Simulation summary

compound; case; method; ²⁵Mg nuclear quadrupole coupling constant [MHz]; nuclear quadrupole coupling asymmetry η; Voronoi spin population of the atom [electrons]; s-orbital spin population in the atom's PAW sphere [electrons]; net p-electron spin within the atom's projector augmented-wave sphere [electrons]; Nd↑ − Nd↓ in the atom's PAW sphere [electrons]
rock-salt magnesium monoxide; Na substitutional on Mg neighboring a missing Mg atom (Na_{Mg}–v_{Mg}), charge -1, spin 1, about C2v symmetry, nucleus: Mg with 6 O at 2.04 to 2.15 Å, 2.15 Å from the atom with the most spin, mean of 4 alike; HSE06; 4.42; 0.39; -0.006; -0.001; -0.001; -0.001